Calculated properties

Formula, Space group, Method, Remark, Result
Fe3Co4Ge2, No. 164, r2SCAN, -, Fe 3d PDOS per atom integrated over occupied states 6.7; occupied Fe 3d band center relative to the Fermi level -3.33 eV; Co 3d PDOS per atom integrated over occupied states 7.9; occupied Co 3d band center relative to the Fermi level -2.68 eV; Ge 4s PDOS per atom integrated over occupied states 1.4; occupied Ge 4s band center relative to the Fermi level -10.35 eV
manganese selenite, No. 62, r2SCAN+U, -, electron DOS mass mde 1.4 m0; electron effective density of states (Nc) at 300 K 4.4e+19 per cm³; ΔE to next CB (same spin) 0.07 eV; effective mass of holes 4.1 m0; density of states effective mass of holes 8.1 m0; hole effective density of states (Nv) at 300 K 5.8e+20 per cm³
Pb2Tb2O7, No. 227, r2SCAN, 4f levels left out, energy above the hull (EAH) 0.0 meV per atom; D_calc 9.20 g/cm³; heat of formation with spin-orbit effects included -2.294 eV atom⁻¹
Er4Os7Ge6, Im-3m, r2SCAN, -, 450 nm reflectance 43 %; 550 nm reflectance 46 %; 633 nm reflectance 46 %; 650 nm reflectance 49 %
Sr3La3ScTe8, No. 166, r2SCAN+rVV10, -, dip position in the reflection spectrum 400 nm; reflectance at the dip minimum 24 %
CaLaPt10Sb2, No. 148, r2SCAN, -, Pt–Sb nearest-neighbor distance 2.52 Å; smallest platinum–platinum separation d_min 2.72 Å; La–Pt nearest-neighbor distance 3.10 Å; Ca–Pt nearest-neighbor distance 3.17 Å
Hf6PdGa2, No. 189, r2SCAN, -, absorption cross section per unit volume of a small sphere in water from 400 to 700 nm 13 μm²/μm³; absorption cross section per unit volume of a small sphere in water from 700 to 1350 nm 5.8 μm²/μm³
Ba2IrPd3Sb4, No. 115, r2SCAN, -, D_calc 8.70 g/cm³